Calculated properties

Within DFT (r2SCAN), Pt2Si on Si(111), with segregated Te is found to have a specific interfacial energy of 0.60 J m⁻².

a VNi<sub>3</sub>/gallium nitride (10-10) Schottky contact was studied in r2SCAN with HSE06 band edges (remark: this method failed its lab check), where its Schottky barrier height for electrons equals 0.84 eV and its Schottky barrier height for holes equals 2.31 eV.

Within r2SCAN+rVV10, tetragonal Pd<sub>4</sub>Se (100) on a trigonal Mg<sub>4</sub>Ta<sub>2</sub>O<sub>9</sub> (0001) substrate (remark: this method failed a lab check: work of separation) is found to have an ideal work of separation of 0.94 J m⁻².

Within r2SCAN+rVV10, C15 YNi<sub>2</sub> (110) on a cubic aluminum arsenide (110) substrate is found to have a minimum distance across the interface d<sub>min</sub> of 2.17 Å and an interfacial dipole of -0.71 eV.

Within r2SCAN with HSE06 band edges, AuPb2 on ZnO(000-1) (remark: this method failed its lab check) is found to have a Schottky barrier height for electrons of 0.44 eV and a Schottky barrier height for holes of 2.06 eV.

Within r2SCAN+rVV10, hexagonal BaAg<sub>5</sub> (0001) on a monoclinic ScAl<sub>3</sub>N<sub>4</sub> (010) [wurtzite (11-20)] substrate (remark: this method failed a lab check: work of separation) is found to have an ideal work of separation of 1.11 J m⁻².

the a-SiZrO<sub>4</sub>/monolayer tungsten diselenide insulator-semiconductor interface was studied in r2SCAN with hybrid band edges (remark: a learned potential made the glass; this method failed its lab check), where its CBO (SiZrO<sub>4</sub> relative to WSe<sub>2</sub>) equals 1.36 eV and its VBO (WSe<sub>2</sub> relative to SiZrO<sub>4</sub>) equals 4.186 eV.

Within a dielectric-dependent hybrid + SOC, the calcium zirconate/PbHf<sub>x</sub>Sn<sub>1−x</sub>O<sub>3</sub> (x = 0.25) heterojunction, strained to La<sub>0.5</sub>Bi<sub>0.5</sub>ScO<sub>3</sub> (001) (remark: this method failed a lab check: barrier for electrons) is found to have a CBO (PbHf<sub>0.25</sub>Sn<sub>0.75</sub>O<sub>3</sub> relative to CaZrO<sub>3</sub>) of -1.850 eV.